Computed values

Task: estimate the DD-PBE0 on HSE06 geometries result for Si on Hf's site next to Ti on Hf's site in HfO2 (Pca21) (charge -3, spin 3/2, about C1 symmetry, nucleus: O with 3 Hf at 2.07 to 2.18 Å, 4.56 Å from the atom with the most spin) (remark: a state with opposed spins is lower; the ground state is unsure; the electron may be partly the host's own).
Answer: isotropic hyperfine parameter a for ¹⁷O -7.77 MHz, ¹⁷O dipolar hyperfine coupling T (A∥ = a$_{iso}$ + 2T) -1.07 MHz, ¹⁷O nuclear quadrupole coupling e²Qq/h 1.66 MHz and Voronoi atomic spin population ρ 0.033 electrons